Computed values

- CrAl$_{3}$O$_{6}$ [No. 146]: PBE+U maximum local spin moment 2.844 Bohr magnetons